Simulation summary

vdW-DF2 predicts that MeOH adsorbed on bare θ-TaN(0001), ending in Ta (coverage 1.12 per nm², reacted: split into CH3O (on Ta) and H (on Ta), 1 O-H bond opened) (remark: the same calculation in r2SCAN+rVV10 missed its lab check; the surface is metastable, as it has a lower form; other products may be lower) has a reactive adsorption energy from the gas (negative if exothermic) of -3.22 eV.

DFT-PBEsol gives the band of the Si-O stretch of OH bonded to Si (mixed with the motion of the slab's own bonds; one mode per cell) at the reacting site after the step O-H* + InMe3 → O-InMe2* + CH4 on hydroxylated (101) face of α-cristobalite SiO2 with 4.9 OH nm⁻² present as single silanols (cell area 1.6 nm²) (remark: the product may have lower forms) a mean length of the stretching bonds of 1.638 Å.

r2SCAN with semicore states predicts that an O atom (bonded to 3 In at 2.10 to 2.15 Å) (the higher in coupling of 2 such) in amorphous indium gallium zinc oxide with an atomic ratio of In:Ga:Zn = 10:1:1 (pristine structure from quench run 2) (remark: such values missed their lab check; a learned potential made the glass) has a quadrupole coupling C_Q of ¹⁷O of 4.90 MHz.

DFT-r2SCAN predicts that an O atom (bonded to 2 Ga and 1 Zn; 3.82 Å from the defect) at an O vacancy holding one H (charge +1; as H on metal; the missing O was bonded to 3 Ga; nearest metals Ga at 1.9 Å, Ga at 2.3 Å, Ga at 2.3 Å, Zn at 2.5 Å and Ga at 3.4 Å) in amorphous indium gallium zinc oxide with an atomic ratio of In:Ga:Zn = 1:2:1 (remark: not checked against measurements; a learned potential made the glass; without the cell's charged background, about 0.2 eV higher per unit of positive charge; with the core hole its sign may differ) has an initial-state O 1s binding-energy shift (relative to its element's mean in the defect-free film) of 0.08 eV and an initial-state O 1s binding-energy shift (relative to the same atom without the defect) of 0.02 eV.

rev-vdW-DF2 predicts that an ordered monolayer of the phosphonic acid C11H23O3P (R-PO(OH)2 → RPO3H* + ½ H2, R = undec-10-enyl) on bare Mo(110) (3.58 molecules per nm², 1 per cell) (remark: not checked against measurements) has a reaction energy per molecule (from the uncoated surface and the gas, negative if favourable) of -3.48 eV, a reaction energy per area (from the uncoated surface and the gas, negative if favourable) of -12.4 eV/nm² and a work function of the uncoated surface of 4.86 eV.

TASK on r2SCAN geometries predicts that 4H-SiC (P63mc) with As on 0.781% of the C sites (3.8×10²⁰ cm⁻³) (periodic array of neutral dopants, site beside 4 Si (hexagonal), at the undoped r2SCAN lattice, site symmetry 3m, no spin-orbit coupling) (remark: the same calculation in HSE06 missed its lab check; another form is close in energy, and other methods may prefer it) has a theoretical change in the band gap on doping (between the host-like band edges) of -0.078 eV.

PBEsol on HSE06 geometries gives the Hf_i defect in elemental silicon (Si) (q = 0, S = 1, approx. C3v) (remark: the ground state is unsure; sensitive to the k-mesh) a net spin on all the Hf atoms of 0.31 electrons and a net spin on all the Si atoms of 1.69 electrons.

harmonic transition-state theory on RPBE//rev-vdW-DF2 predicts that the reaction CO* → C* + O* on Ni-terminated δ-Ni2Si(100) (axes b < a < c) (remark: the surface itself rearranges; a much lower path may exist) has a log10 of the forward rate constant in s⁻¹ (200 °C) of -17.1, a log10 of the forward rate constant in s⁻¹ (300 °C) of -12.1, a log10 of the forward rate constant in s⁻¹ (400 °C) of -8.7, a log10 of the backward rate constant in s⁻¹ (300 °C, per site at unit coverages) of 3.2 and a log10 of the reaction probability per collision from the gas (300 °C) of -15.0.

r2SCAN+rVV10 predicts that 3.7 HF per nm² adsorbed on hydroxylated wurtzite ZnO(0001) with 5.6 bridging OH per nm² (1.08 nm² surface cell) (remark: a rebuilt layer, which a real surface needn't reach; from a provisional projection; the polar slab has an unscreened field) has a mean ICOHP of the intact back bonds to Zn before the modification (surface O bonded to 1 H of the added atoms) of -1.42 eV and a mean ICOHP of the intact back bonds to Zn after the modification (surface O bonded to 1 H of the added atoms) of -1.72 eV.

RPBE//rev-vdW-DF2 gives the elementary step CH3C(CH2)(CH3)N* + * → CH3C(CH2)CH3* + N* on tetragonal MoSi2(112) with Si termination (remark: not checked against measurements; the surface itself rearranges) a reaction energy (each species adsorbed separately) of 0.06 eV.

RPBE//rev-vdW-DF2 predicts that CN on Rh(111) (surface cell area 1.01 nm²) has a mean formation energy per adsorbate (1.0 per nm², against CH4(g), NH3(g) and H2(g)) of 2.83 eV, a mean formation energy per adsorbate (2.0 per nm², against CH4(g), NH3(g) and H2(g)) of 2.86 eV, a mean formation energy per adsorbate (4.0 per nm², against CH4(g), NH3(g) and H2(g)) of 2.90 eV, a mean formation energy per adsorbate (6.0 per nm², against CH4(g), NH3(g) and H2(g)) of 3.03 eV, a mean formation energy per adsorbate (7.0 per nm², against CH4(g), NH3(g) and H2(g)) of 3.09 eV and a mean formation energy per adsorbate (7.9 per nm², against CH4(g), NH3(g) and H2(g)) of 3.22 eV.

DFT (LDA) gives Co at the (11-23)[1-100] symmetric tilt grain boundary in hcp Ru (substitutional at Ru site, 3.63 solute atoms/nm²) (remark: the solute changed the boundary's structure; the functionals differ on the solute's moment) a magnetic moment of the Co solute of 0.62 μB.

B2GP-PLYP-D3(BJ)//ωB97X-D3(BJ) predicts that dissociative electron attachment to gas-phase PH2Cl yielding PHCl⁻ + H (remark: not checked against measurements) has a thermochemical threshold energy at 0 K of 1.81 eV.

DFT-HSE06 predicts that Nb on Si's site in 4H-SiC (P63mc) (on the quasi-cubic site of Si, net spin 0 μB at charge +1 and 1 μB at charge 0) has a mass-weighted displacement ΔQ between the charge states (+1/0) of 1.11 amu^½ Å and a largest displacement of an atom between the charge states (+1/0) of 0.09 Å.

harmonic transition-state theory on rev-vdW-DF2 predicts that the reaction cyclo[CH(SiCl)CHCHCHCH]* → (Cp)* + SiCl* on Si-terminated ZrSi2(021) (axes c < a < b) (remark: this method missed its lab check on barriers) has a log10 of the forward rate constant in s⁻¹ (200 °C) of 11.1, a log10 of the forward rate constant in s⁻¹ (300 °C) of 11.6, a log10 of the forward rate constant in s⁻¹ (400 °C) of 12.0 and a log10 of the backward rate constant in s⁻¹ (300 °C, per site at unit coverages) of 5.2.

LAK on r2SCAN geometries predicts that an In atom (neighbours O at 2.07, 2.07, 2.12, 2.18 and 2.21 Å; nearest metal Zn at 3.03 Å; 4.06 Å from the defect) at an O vacancy (charge +1; the missing O was bonded to 2 In, 1 Ga and 1 Zn; nearest metals In at 1.7 Å, Ga at 1.8 Å, Zn at 2.6 Å, In at 2.6 Å and Ga at 3.7 Å) in amorphous indium gallium zinc oxide with an atomic ratio of In:Ga:Zn = 1:3:2 (remark: not checked against measurements; a learned potential made the glass; the isotropic part lacks core polarization; this form is never the stable one in HSE06) has an isotropic ¹¹⁵In hyperfine coupling of -29.7 MHz, a principal ¹¹⁵In hyperfine value (smallest in size) of -29.2 MHz, a principal ¹¹⁵In hyperfine value (middle in size) of -29.7 MHz and a principal ¹¹⁵In hyperfine value (largest in size) of -30.1 MHz.

TASK on r2SCAN geometries gives 3C-SiC (space group F-43m) with 1.56% of the C atoms replaced by Sb (7.6×10²⁰ cm⁻³) (neutral dopants arranged periodically, fixed undoped r2SCAN cell, without spin-orbit interaction) (remark: the same calculation in HSE06 missed its lab check) an optical effective mass (undoped host with as many electrons in rigid bands) of 0.322 m_e and a unscreened plasma energy (undoped host with as many electrons in rigid bands) of 1.80 eV.

LAK on r2SCAN geometries predicts that an O atom (neighbours Zn at 1.96 Å (which has 4 O), Zn at 2.01 Å (4 O), Zn at 2.06 Å (4 O), Zn at 2.08 Å (4 O); 2.47 Å from the defect) with the most spin in its sphere at interstitial H (charge 0; as H on metal; nearest metals Zn at 1.7 Å, Zn at 1.8 Å, Zn at 3.0 Å, Zn at 3.2 Å and Zn at 3.3 Å) in amorphous Ga-Zn oxide (Ga:Zn = 1:5) (remark: a learned potential made the glass; this form is never the stable one in HSE06) has a net s spin on the atom (in its PAW sphere) of 0.005 electrons and a net p spin on the atom (in its PAW sphere) of 0.164 electrons.

B2GP-PLYP-D3(BJ)//ωB97X-D3(BJ) gives the gas-phase dissociative ionization e⁻ + CHF2CF2CHF2 → CHF2CF2CF2 + H⁺ + 2 e⁻ (parent molecule: 1,1,2,2,3,3-hexafluoropropane) (remark: this method's mean absolute error is over its lab check's limit) a thermochemical threshold energy at 0 K of 17.85 eV.

binary-encounter-Bethe (BEB) theory on Hartree-Fock orbitals with an ωB97M-V threshold predicts that gaseous Ru(CO)(PH3) (name: carbonyl(phosphine)ruthenium) (remark: not checked against measurements; Hartree-Fock's electronic state may differ from DFT's; a ground state's spin is unsure) has a peak total electron-impact ionization cross section of 13.9 Å² and an electron energy at the peak of the ionization cross section of 72 eV.

RPBE//r2SCAN+rVV10 gives the etch step (*N)2(*NH)SiBr + HF(g) → (*N)2SiBrF···*NH2 (HF adding across the Si-N back bond (to *NH)) on β-Si3N4(0001) with NH2 and NH coverages of 6.0 and 6.0 nm⁻² (1.50 nm² surface cell) (remark: r2SCAN+rVV10 missed its lab check on barriers; a higher saddle may lie on the way; other bonds change too; the product isn't quite the equation's) a reverse barrier of 1.95 eV.

DFT-HSE06 predicts that the N dopant at the O site of amorphous In-Ga-O with cation ratio In:Ga = 1:1 (remark: a learned potential made the glass; not checked against measurements, and a related check on crystals missed) has a standard deviation over sites of the transition level (+1/-1) of 0.36 eV and a standard deviation over sites of the transition level above valence band (+1/-1) of 0.37 eV.

DFT-r2SCAN gives a Ga atom (bonded to 4 O at 1.83 to 1.87 Å) in amorphous indium gallium zinc oxide with an atomic ratio of In:Ga:Zn = 2:1:1 (pristine structure from quench run 5) (remark: such values missed their lab check; a learned potential made the glass) a quadrupole coupling C_Q of ⁷¹Ga of 12.2 MHz and a field-gradient asymmetry η of 0.53.

LC-ωPBE-D3(BJ)/SMD//B3LYP-D4 predicts that the aqueous cleavage of the Si-N bond of Si(OH)3-N(CH3)2 (a cluster model of SiCN) by HF with H3O⁺ (3 further explicit waters, etchant at 1 mol/L, its parts already together, associative path) (remark: this method missed its lab check; the change with temperature is unreliable; ωB97M-V's Si-N barriers are far below those from measured etch rates) has a log10 of the Eyring rate per bond in s⁻¹ (80 °C, 1 mol/L of preassociated etchant) of 6.9.